Calculated properties

We ran r²SCAN on a Ga atom (bonded to 4 O; 3.00 Å from the defect) at an O vacancy holding two H (charge 0; as two H on metals; the missing O was bonded to 2 Ga and 1 Zn; nearest metals Ga at 1.7 Å, Ga at 1.9 Å, Zn at 2.0 Å, Ga at 3.0 Å and Ga at 3.2 Å) in a-GaZnO (Ga:Zn = 5:1) (remark: not checked against measurements; a learned potential made the glass; with the core hole its sign may differ) and found that its initial-state Ga 1s binding-energy shift (relative to its element's mean in the defect-free film) is -0.12 eV and its initial-state Ga 1s binding-energy shift (relative to the same atom without the defect) is -0.16 eV.

We ran r²SCAN with HSE06 band edges on a substitutional silver impurity at the barium site in tetragonal perovskite BaTiO3 (with the pure elements as reservoirs) (remark: the perfect host is probably unstable at 0 K; not checked against measurements) and found that its formation energy with Fermi level in mid gap is 7.03 eV and its most stable charge with Fermi level in mid gap is -1 e.

When gaseous Zn(nBu) (name: butylzinc) is calculated with G0W0@ωB97X-D3(BJ)//ωB97X-D3(BJ) (remark: not checked against measurements), the binding energy of occupied level 13 (counted from the highest, with levels of like energy grouped) is 20.8 eV, the binding energy of occupied level 14 (counted from the highest, with levels of like energy grouped) is 22.9 eV and the binding energy of occupied level 15 (counted from the highest, with levels of like energy grouped) is 25.1 eV.

We ran HSE on interstitial H near the interfaces of ZrO2 over SiO2 on Si(001) (2.4 Å into the amorphous ZrO2 from interface 2, the first interface of SiO2 with ZrO2, bonded to 1 O at charge +1, bonded to 2 Zr at charge -1) (remark: one site in one model; shallow levels aren't counted) and found that its stable charge with the Fermi level at the VBM of Si is 1 e and its stable charge with the Fermi level at the CBM of Si is -1 e.

When a complex of a substitutional iron impurity at the gallium site and a substitutional indium impurity at the gallium site in monoclinic Ga2O3 (charge 0, spin 5/2, on the Ga site with 6 O at a mean 2.00 Å and the Ga site with 6 O at a mean 2.00 Å, about C1 symmetry, nucleus: O with 2 Ga at 1.84 Å and 1 Fe at 1.97 Å, 1.97 Å from the atom with the most spin) is calculated with DD-PBE0 on HSE06 geometries, the isotropic ¹⁷O hyperfine coupling a is -15.8 MHz, the axial ¹⁷O hyperfine coupling b (A∥ = a + 2b) is -1.94 MHz, the quadrupole coupling eQVzz/h of ¹⁷O is 6.01 MHz and the net spin on the atom (in its Voronoi cell) is 0.103 electrons.

When the band of the wag of CH2 bonded to C and N (mixed with the umbrella of CH3 bonded to C; one mode per cell) at the reacting site after the step N-Hf(NH2)(NEtMe)2* + NH3 → N-Hf(NH2)2(NEtMe)* + HNEtMe (earlier: Hf(NEtMe)4 binds at N-H and loses NEtMe as HNEtMe, then NH3 replaces the grafted group's NEtMe with NH2, releasing HNEtMe) on β-Si3N4(0001) with surface densities of 6.0 nm⁻² for NH2 and 6.0 nm⁻² for NH (1.5 nm² cell) is calculated with rev-vdW-DF2 (remark: such values missed their lab check in r2SCAN+rVV10; the product may have lower forms), the harmonic wavenumber is 1351 cm-1.

When the W(NH2)3Cl2···NH3 precursor complex on the gas-phase protolysis pathway to W(NH2)4Cl + HCl (doublet) is calculated with ωB97M-V//ωB97X-D3(BJ) (remark: not checked against measurements; strong spin-orbit coupling is left out), the enthalpy at 298 K relative to the separated reactants is -68.1 kJ/mol.

When an O atom (bonded to 2 In and 1 Ga at 1.85 to 2.11 Å) in amorphous In-Ga-Zn-O (In:Ga:Zn = 10:1:1) (defect-free, quenched sample 7) is calculated with LAK on r²SCAN geometries (remark: such values missed their lab check; a learned potential made the glass), the quadrupole coupling C_Q of ¹⁷O is 4.24 MHz.

We ran r²SCAN+rVV10 on one N2 molecule in amorphous ZrSiO4 (at one cell's bottleneck, in a ring of 5 Zr, 4 Si and 9 O atoms, centred 1.87 Å from the nearest atom of the undisturbed glass, closest contact N to O 2.45 Å) (remark: a learned potential made the glass; bonds of the glass change) and found that its length of the hop over the barrier is 4.9 Å, its largest net move of an atom of the glass in the hop over the barrier is 0.2 Å, its barrier of that single hop from its shallower side (at coarser settings) is 0.87 eV and its barrier of that single hop from its deeper side (at coarser settings) is 0.89 eV.

We ran GGA-PBEsol on the band of the rock of SiH3 bonded to Ge (2 modes per cell) at the reacting site after the step SiH3CH3(g) → SiH3* + CH3* (at the two atoms of one dimer (bare Si and bare Ge)) on otherwise H-covered Si(001)-2×1 (2.4 nm² cell) (remark: not checked against measurements; the product may have lower forms; rough, from few k-points) and found that its infrared intensity (per cell, summed over both in-plane directions) is 25 km/mol.

We ran r²SCAN on an O atom (bonded to 1 In, 1 Ga and 1 Zn; to 2 In, 1 Ga and 1 Zn without the defect; 2.81 Å from the defect) at an O vacancy holding two H (charge 0; as two H on metals; the missing O was bonded to 1 In and 2 Ga; nearest metals Ga at 2.0 Å, In at 2.1 Å, Ga at 2.5 Å, In at 3.0 Å and Ga at 3.4 Å) in amorphous In-Ga-Zn oxide (In:Ga:Zn = 2:3:1) (remark: such values missed their lab check; a learned potential made the glass) and found that its quadrupole coupling C_Q of ¹⁷O is -3.29 MHz and its field-gradient asymmetry η is 0.76.

We ran LDA on ZrO2 in the tetragonal P42/nmc structure with Se substituted on 1.56% of the anion sites (stress-free, Zr32O63Se cell) (remark: the same calculation in r2SCAN+rVV10 missed its lab check) and found that its energy relative to the polar Pca21 phase is 34.6 meV per formula unit.

We ran r²SCAN on a substitutional manganese impurity at the hafnium site in tetragonal HfSiO4 (I4_1/amd) (net spin 4 μB at charge -1 and 5 μB at charge -2) (remark: such barriers missed their lab check, and real ones can be far lower) and found that its Marcus capture barrier (electron capture at charge -1) is 1.13 eV, its classical capture barrier from the configuration-coordinate curves (hole capture at charge -2) is 0.83 eV and its Marcus capture barrier (hole capture at charge -2) is 0.41 eV.

We ran harmonic transition-state theory on r²SCAN+rVV10//rev-vdW-DF2 on (CH3)2NNH2(ads) → CH3N(CH2)NH2(ads) + H(ads) on Ru(0001) at a CH2CHCH2 precoverage of 2.9 nm⁻² (1.02 nm² cell) (remark: the same calculation in rev-vdW-DF2 missed its lab check on clean surfaces' barriers; any barrier to entering the layer is left out; may be too fast, as any rise to the separated fragments isn't counted) and found that its log10 of the reaction probability per collision from the gas (300 °C, if the layer doesn't block it) is 0.0.

When a complex of a substitutional gallium impurity at the silicon site and a carbon vacancy in 4H-SiC (P6_3mc) (4H polytype, charge 0, spin 1/2, on the hexagonal site of Si and the quasi-cubic site of C, about Cs symmetry, nucleus: Si with 3 C at 1.87 to 1.89 Å, with the most spin) is calculated with r²SCAN on HSE06 geometries, the net spin on the atom (in its Voronoi cell) is 0.385 electrons.

When Pca2₁ HfO2 with La on 6.25% and Nb on 6.25% of the cation sites ((001) film at -2% biaxial strain, one quasi-random Hf28La2Nb2O64 cell, uniform polarization reversal through the tetragonal structure) is calculated with r²SCAN (remark: not checked against measurements), the switching barrier is 56.3 meV per formula unit, the energy of the reversed state relative to the start, with the dopants left in place is -6.7 meV per formula unit and the spontaneous polarization (half the charge switched along c) is 56.2 μC/cm².